Simulation summary

Q: What does DLPNO-CCSD(T)/CBS//B3LYP-D4 plus ωB97M-V/SMD solvation give for the breaking of the Si-N bond in a cluster model of SiBN, Si(NH₂)₃-NHBH₂, on reaction with F⁻ in the aqueous phase (associative pathway, 3 additional explicit waters, etchant concentration 1 mol/L) (remark: this method missed its lab check; the change with temperature is unreliable; ωB97M-V's Si-N barriers are far below those from measured etch rates)?
A: The log10 of the Eyring rate constant per bond (s⁻¹) at 80 °C and 1 M etchant is -6.7.

Task: estimate the PBE0-D3(BJ)/SMD//B3LYP-D4 result for the breaking of the Si-N bond of the SiN_x model cluster Si(NH₂)₃-NH₂ by the H₃PO₄/H₃O⁺ pair in water (associative reaction path, 1 M etchant as a preformed complex, 3 added explicit waters) (remark: this method missed its lab check; the change with temperature is unreliable; probably overstates the barrier, as another protonated group would leave first; ωB97M-V's Si-N barriers are far below those from measured etch rates).
Answer: log10(k_Eyring/s⁻¹) per bond at 80 °C with 1 mol/L pre-associated etchant -0.1 and log10(k_Eyring/s⁻¹) per bond at 160 °C with 1 mol/L pre-associated etchant 2.4

Task: estimate the LC-ωPBE-D3(BJ)/SMD//B3LYP-D4 result for the reaction of H₂O₂ with Al(OH)₂(H₂O)–OAl(OH)₂(H₂O) (model compound for Al₂O₃) in water that cleaves the Al–O linkage but not the reagent's O–O bond (with 3 extra explicit water molecules and 1 M etchant, route where the new group first attaches to the metal) (remark: this method missed its lab check; the change with temperature is unreliable; the metal has fewer neighbors than in many solids, so may react far more easily than its film; the metal may hold too few waters; ωB97M-V's barriers on metals are below measured ones; forms with a further bridge, which can be much lower, were left out).
Answer: log10 of the Eyring rate constant per bond (s⁻¹) at 80 °C and 1 M etchant 3.0

Q: What does r2SCAN-D4/SMD//B3LYP-D4 give for aqueous silicon–hydrogen bond oxidation in the Si(SiH₃)₃–H cluster model of Si with HO₂⁻ as the oxidant (stepwise oxidation mechanism, 3 additional explicit waters, etchant concentration 1 mol/L) (remark: this method missed its lab check; the change with temperature is unreliable)?
A: The log10 of the Eyring rate constant per bond (s⁻¹) at 80 °C and 1 M etchant is 4.8.

Task: estimate the PBE0-D3(BJ)/SMD//B3LYP-D4 result for the aqueous cleavage of the Si-Si bond of SiH3-SiH3 (a cluster model of silicon) by OH⁻ with N(CH3)4⁺ (associative reaction path, 1 M etchant as a preformed complex, 3 added explicit waters) (remark: this method missed its lab check; the change with temperature is unreliable).
Answer: log10(k_Eyring/s⁻¹) per bond at 80 °C with 1 mol/L pre-associated etchant 4.8

Q: What does ωB97M-V/C-PCM//B3LYP-D4 give for the breaking of the Si-O bond of Si(OH)₃-OH with HF as the aqueous etchant (no further explicit waters, etchant at 1 mol/L, associative path) (remark: this method missed its lab check; the change with temperature is unreliable)?
A: The log10 of the Eyring rate constant per bond (s⁻¹) at 80 °C and 1 M etchant is -2.8.

Task: estimate the ωB97M-V/C-PCM//B3LYP-D4 result for the aqueous cleavage of the Si-O bond of Si(OH)3-OSO2OH (a cluster model of SiO2 in sulfuric acid) by acid hydrolysis with H3O⁺ (associative pathway, 3 additional explicit waters, etchant concentration 1 mol/L) (remark: this method missed its lab check; the change with temperature is unreliable; probably too high, as the hydronium must stay beside the bond).
Answer: log10 of the Eyring rate constant per bond (s⁻¹) at 80 °C and 1 M etchant 3.8 and log10 of the Eyring rate constant per bond (s⁻¹) at 160 °C and 1 M etchant 3.4

Q: What does LC-ωPBE-D3(BJ)/SMD//B3LYP-D4 give for the aqueous cleavage of the Si-Si bond of SiH2(SiH3)-SiH3 (a cluster model of silicon) by OH⁻ with N(CH3)4⁺ (3 further explicit waters, etchant at 1 mol/L, its parts already together, associative path) (remark: this method missed its lab check; the change with temperature is unreliable)?
A: The log10(k_Eyring/s⁻¹) per bond at 80 °C with 1 mol/L pre-associated etchant is 1.3.

Task: estimate the ωB97M-V/C-PCM//B3LYP-D4 result for the aqueous Ga(OH)₂(H₂O)-PH₂ + OH⁻ reaction (Ga–P cleavage, GaP cluster model) (hydrolysis reaction, 2 additional explicit waters, etchant concentration 1 mol/L) (remark: this method missed its lab check; the change with temperature is unreliable; the metal has fewer neighbors than in many solids, so may react far more easily than its film; the metal may hold too few waters; ωB97M-V's barriers on metals are below measured ones).
Answer: log10 of the Eyring rate constant per bond (s⁻¹) at 80 °C and 1 M etchant -1.6

Task: estimate the ωB97M-V/C-PCM//B3LYP-D4 result for the aqueous cleavage of the Si-Si bond of SiH2(OH)-SiH2BH3⁻ (a cluster model of boron-doped silicon) by HF (associative pathway, 3 additional explicit waters, etchant concentration 1 mol/L) (remark: this method missed its lab check; the change with temperature is unreliable).
Answer: log10 of the Eyring rate constant per bond (s⁻¹) at 80 °C and 1 M etchant -9.4

Task: estimate the r2SCAN-D4/SMD//B3LYP-D4 result for the Si–Ge bond-breaking reaction of the SiGe model cluster SiH₂(GeH₃)-GeH₃ with HF and AcOH in water (associative reaction path, 1 M etchant as a preformed complex, 3 added explicit waters) (remark: this method missed its lab check; the change with temperature is unreliable; ωB97M-V's barriers for Ge and SiGe are far above those from measured etch rates).
Answer: log10(k_Eyring/s⁻¹) per bond at 80 °C with 1 mol/L pre-associated etchant -2.6

Q: What does r2SCAN-D4/SMD//B3LYP-D4 give for the aqueous cleavage of the Si-F bond of Si(OH)3-F by OH⁻ (3 further explicit waters, etchant at 1 mol/L, associative path) (remark: this method missed its lab check; the change with temperature is unreliable)?
A: The log10 of the Eyring rate constant per bond (s⁻¹) at 80 °C and 1 M etchant is 6.0.

Q: What does ωB97M-V/C-PCM//B3LYP-D4 give for the reaction of H₂O₂ with In(OH)₂(H₂O)–OIn(OH)₂(H₂O) (model compound for In₂O₃) in water that cleaves the In–O linkage but not the reagent's O–O bond (with 3 extra explicit water molecules and 1 M etchant, route where the new group first attaches to the metal) (remark: this method missed its lab check; the change with temperature is unreliable; the metal has fewer neighbors than in many solids, so may react far more easily than its film; the metal may hold too few waters; ωB97M-V's barriers on metals are below measured ones; forms with a further bridge, which can be much lower, were left out)?
A: The log10 of the Eyring rate constant per bond (s⁻¹) at 80 °C and 1 M etchant is 5.6.

Task: estimate the ωB97M-V/C-PCM//B3LYP-D4 result for the aqueous cleavage of the Ge-F bond of [GeF5-F]²⁻ by OH⁻ (with 3 extra water molecules treated explicitly, 1 mol L⁻¹ etchant, via a dissociative pathway) (remark: this method missed its lab check; the change with temperature is unreliable; continuum solvation is poor at so high a charge; rough, as its top isn't a saddle).
Answer: log10 of the Eyring rate constant per bond (s⁻¹) at 80 °C and 1 M etchant -11.7

Q: What does PBE0-D3(BJ)/SMD//B3LYP-D4 give for aqueous-phase Si–C bond cleavage by H2O in Si(OH)₃-CH₂SiH₃ (SiC or SiCO cluster model) (associative mechanism, in pure water, 3 extra water molecules treated explicitly) (remark: this method missed its lab check; the change with temperature is unreliable)?
A: The log10 of the pseudo-first-order Eyring rate constant per bond in s⁻¹ at 80 °C in pure water is -14.6 and the log10 of the pseudo-first-order Eyring rate constant per bond in s⁻¹ at 160 °C in pure water is -11.2.

Q: What does ωB97M-V/C-PCM//B3LYP-D4 give for Si-Si scission by HF(aq) (Si model cluster: SiH(SiH₃)(OH)-SiH₃) (associative pathway, 3 additional explicit waters, etchant concentration 1 mol/L) (remark: this method missed its lab check; the change with temperature is unreliable)?
A: The log10 of the Eyring rate constant per bond (s⁻¹) at 80 °C and 1 M etchant is -2.7.

Q: What does ωB97M-V/C-PCM//B3LYP-D4 give for the reaction of HF with GeH₂(SiH₃)–OH (model compound for SiGe) that cleaves the Ge–O linkage in aqueous solution (associative pathway, 3 additional explicit waters, etchant concentration 1 mol/L) (remark: this method missed its lab check; the change with temperature is unreliable)?
A: The log10 of the Eyring rate constant per bond (s⁻¹) at 80 °C and 1 M etchant is 1.0.

Task: estimate the ωB97M-V/C-PCM//B3LYP-D4 result for Si-H cleavage by H2O(l) in Si(SiH₃)₂F-H (cluster model for Si) (associative mechanism, in pure water, 3 extra water molecules treated explicitly) (remark: this method missed its lab check; the change with temperature is unreliable).
Answer: log10 of the pseudo-first-order Eyring rate constant per bond in s⁻¹ at 80 °C in pure water -0.6 and log10 of the pseudo-first-order Eyring rate constant per bond in s⁻¹ at 160 °C in pure water 0.5

Q: What does LC-ωPBE-D3(BJ)/SMD//B3LYP-D4 give for the aqueous cleavage of the Ge-S bond of Ge(OH)3-SGeH3 (a cluster model of sulfur-passivated germanium) by acid hydrolysis with H3O⁺ (associative pathway, 3 additional explicit waters, etchant concentration 1 mol/L) (remark: this method missed its lab check; the change with temperature is unreliable; probably too high, as the hydronium must stay beside the bond)?
A: The log10 of the Eyring rate constant per bond (s⁻¹) at 80 °C and 1 M etchant is -4.5 and the log10 of the Eyring rate constant per bond (s⁻¹) at 160 °C and 1 M etchant is -3.3.

Task: estimate the ωB97M-V/C-PCM//B3LYP-D4 result for the aqueous oxidation of the Si-H bond of Si(SiH3)(NH2)(OH)-H (a cluster model of silicon with nitrogen) by peracetic acid (stepwise oxidation mechanism, 3 additional explicit waters, etchant concentration 1 mol/L) (remark: this method missed its lab check; the change with temperature is unreliable; probably overstates the barrier, as another protonated group would leave first).
Answer: log10 of the Eyring rate constant per bond (s⁻¹) at 80 °C and 1 M etchant 3.7

Q: What does LC-ωPBE-D3(BJ)/SMD//B3LYP-D4 give for the aqueous cleavage of the Si-O bond of C8H24O4Si4 (SMILES C[Si]1(C)O[Si](C)(C)O[Si:1](C)(C)[O:2][Si](C)(C)O1, between its mapped atoms) by OH⁻ (associative pathway, 3 additional explicit waters, etchant concentration 1 mol/L) (remark: this method missed its lab check; the change with temperature is unreliable)?
A: The log10 of the Eyring rate constant per bond (s⁻¹) at 80 °C and 1 M etchant is -3.0.

Task: estimate the LC-ωPBE-D3(BJ)/SMD//B3LYP-D4 result for hydrolysis of the Ge–Sn bond in the GeSn cluster model GeH₃-SnH₃ by H2O in aqueous solution (neat H₂O, direct path not via an adduct, 3 added explicit H₂O) (remark: this method missed its lab check; the change with temperature is unreliable).
Answer: log10 of the pseudo-first-order Eyring rate constant per bond in s⁻¹ at 80 °C in pure water -10.5 and log10 of the pseudo-first-order Eyring rate constant per bond in s⁻¹ at 160 °C in pure water -7.5

Q: What does PBE0-D3(BJ)/SMD//B3LYP-D4 give for the NH₃-facilitated splitting of the Si–N linkage of Si(NH₂)₃-N(SiH₃)₂ (a molecular model of silicon nitride) by water in aqueous media (associative pathway, 3 additional explicit waters, etchant concentration 1 mol/L) (remark: this method missed its lab check; the change with temperature is unreliable; ωB97M-V's Si-N barriers are far below those from measured etch rates)?
A: The log10 of the Eyring rate constant per bond (s⁻¹) at 80 °C and 1 M etchant is 2.0.

Q: What does ωB97M-V/C-PCM//B3LYP-D4 give for the splitting of the Si–N linkage of Si(NHSiH₃)(OSiH₃)(OH)-NHSiH₃ (a molecular model of silicon oxynitride) by HF acting with the H₃O⁺ cation in aqueous media (associative reaction path, 1 M etchant as a preformed complex, 3 added explicit waters) (remark: this method missed its lab check; the change with temperature is unreliable; ωB97M-V's Si-N barriers are far below those from measured etch rates)?
A: The log10(k_Eyring/s⁻¹) per bond at 80 °C with 1 mol/L pre-associated etchant is 8.1.